Computed values

[r2SCAN] hexagonal Mg4Zn3 (0001) [P6_3/m], 11.5 Å thick: surface energy = 0.7 J/m2
[LDA] triclinic V3W3Mo (001) [P-1], 12.1 Å thick (remark: doubtful: it includes the strain energy of another functional's geometry): surface energy = 4.0 J/m2
[r2SCAN] CoIn2 [Fddd], (100) surface, 7.7 Å film: surface energy = 0.7 J/m2
[r2SCAN] monoclinic PbCd2SeTe2 (010) [Cm], 11.3 Å thick: surface energy = 0.2 J/m2
[SCAN+rVV10] GeO2 [C2/m], (100) surface, 13.7 Å film (remark: doubtful: it includes the strain energy of another functional's geometry): surface energy = 1.1 J/m2
[r2SCAN] Y2PtSi [Amm2], (010) surface, 4.0 Å film: surface energy = 1.3 J/m2
[r²SCAN+D4] orthorhombic AgInS2 (100), 14.0 Å thick: surface energy = 0.5 J/m2
[r²SCAN+rVV10] tetragonal NaCuC2 (110) [P4/mmm], 7.9 Å thick (remark: doubtful: it includes the strain energy of another functional's geometry): surface energy = 0.3 J/m2